Computed values

compound	symmetry	case	theory	Au–neighbour distance averaged over the 4 closest atoms [angstrom]
AgAuGa2S4	P2221	2 + 2 superlattice	GGA-PBEsol	2.486